First-principles data

At the MACE-MPA-0 (machine-learned potential) level, AgLu2Pd [#123] (uniaxial [110] strain of +1%) shows an E_strain of 0.578 meV per atom and a uniaxial tensile stress (negative in compression) of 0.863 GPa.
At the r2SCAN meta-GGA level, KHI2 [I4/mcm] (+3% biaxial strain in the (001) plane, other dimensions held) shows an average nearest-neighbor distance ⟨d_NN⟩ of 2.384 Å, a distance from potassium to the closest atom in its first coordination shell of 3.778 Å and a first-shell K bond distance (max.) of 3.778 Å.
According to rVV10, Te4Ti3 [#166] has a mass density of 5.868 g/cm^3, an average nearest-neighbor distance ⟨d_NN⟩ of 2.819 Å, a lattice constant a of 3.920 Å, a lattice parameter c of 41.72 Å and an average Ti-site bond length (6 nearest neighbors) of 2.865 Å.
At the PET-MAD-S 1.6 (machine-learned potential) level, Au2CaP2Sr [#164] shows a ΔE_f of -1.03 eV/atom.
According to DFT (PBEsol), AlAu2InS2Se2 [#5] (-1% (010) biaxial strain) (remark: without LO-TO splitting) has a highest phonon wavenumber at q = 0 (without LO–TO splitting) of 454 cm-1.
According to HSE06 hybrid DFT, lanthanum monoxide [#217] (remark: doubtful: it includes the strain energy of another functional's geometry) has a ΔE_f of -2.88 eV/atom.
According to r2SCAN meta-GGA, B8Ta3Zn [#191] has a ΔE_f of -0.45 eV/atom.
According to DFT (PBEsol), ordered Cd0.8Zn0.2Te [#44] has a B_0 of 43 GPa.
According to HSE06 hybrid DFT, C5Si3Zr2 [#44] (same cell size and shape as Ti2Si3C5) has a computed E_g (direct) of 1.177 eV.
According to r2SCAN meta-GGA, ordered In0.2Ga0.8As [#119] (same cell size and shape as InGa4P5) has an average nearest-neighbor distance ⟨d_NN⟩ of 2.385 Å and an average As-site bond length (4 nearest neighbors) of 2.401 Å.
According to PET-MAD-S 1.6 (machine-learned potential), Ag3Mg2Y [#123] has a B_0 of 62 GPa.
At the rVV10 level, titanium difluoride [#160] shows a computed VBM–CBM gap of 1.30 eV.
At the EAM (force field) level, Cu2Ti [#227] (remark: without LO-TO splitting) shows a highest phonon wavenumber at q = 0 (without LO–TO splitting) of 371 cm-1.
According to DFT (PBEsol), Co2P2O7 [C2/m] has a lowest ω_opt(Γ) (< 0 if imaginary) of 59.90 cm-1.
At the r2SCAN meta-GGA level, Cr2Ti [#227] (-1.5% (001) biaxial strain) shows a mass density of 6.441 g/cm^3, an average nearest-neighbor distance ⟨d_NN⟩ of 2.516 Å, a distance from chromium to the closest atom in its first coordination shell of 2.376 Å, a first-shell Cr bond distance (max.) of 2.414 Å and an out-of-plane strain ε_⊥ for the (001) orientation of 1.636 %.
At the HSE06 hybrid DFT level, ClGdTe [#129] shows a total magnetic moment per atom of 2.33 μB per atom.
At the vdW-DF-cx level, Hf2Se6Ti [#164] shows a computed VBM–CBM gap of 0.00 eV.
According to r2SCAN meta-GGA, cesium hexachlorotitanate [#164] has a lattice constant a of 7.195 Å, a lattice parameter c of 5.997 Å, a mass density of 3.251 g/cm^3 and an average nearest-neighbor distance ⟨d_NN⟩ of 2.634 Å. As measured, Cs2TiCl6 (Fm-3m) has a density of 3.28 g/cm³ (298 K).
According to r2SCAN meta-GGA, Cu2SSnTe2 [#36] has a mean atomic volume of 25.6 A^3/atom.
According to optB88-vdW, BaCaGe2Zn2 [#44] (remark: doubtful: it includes the strain energy of another functional's geometry) has a ΔE_f of -0.55 eV/atom.
According to DFT (PBEsol), SrCa3Zn2 [P4mm] has a ΔE_f of -0.14 eV/atom.
At the DFT (PBEsol) level, AuCa2Co3 [#166] shows a ΔE_f of -0.08 eV/atom.
According to r2SCAN meta-GGA, Ca2SSe2Sr [#71] has a computed VBM–CBM gap of 2.55 eV.
According to HSE06 hybrid DFT, B2NP [Pmc21] (-2.4% biaxial strain in the (100) plane) has a computed VBM–CBM gap of 1.68 eV.